Simulation summary

formula; symmetry; experiment; method; cohesive energy by AFQMC [eV per atom]; share of the cohesive energy that comes from correlation [%]
B3 BeSe; -; cohesive energy = 725 kJ/mol (heats of formation); AFQMC on cohesion (with the RPA's size correction); 4.10; 29
Mg2ZnO3; #164; -; AFQMC on cohesion (with the RPA's size correction); 4.66; 33
antifluorite Mg2Ge; -; -; AFQMC on cohesion (with the RPA's size correction); 2.74; 44
Zn2As2O7; C2/m; -; AFQMC on cohesion (with the RPA's size correction); 4.10; 48
thortveitite-type In2Ge2O7; C2/m; -; AFQMC on cohesion (with the RPA's size correction); 4.833; 41
alpha-Al2O3; R-3c; cohesive energy = 3052 kJ/mol, or 6.326 eV per atom (α, 0 K, from formation enthalpies); AFQMC on cohesion (with the RPA's size correction); 6.47; 30
Sr2BeN2; #139; -; AFQMC on cohesion (with the RPA's size correction); 4.24; 43
LiScO2; #141; -; AFQMC on cohesion (with the RPA's size correction); 6.03; 31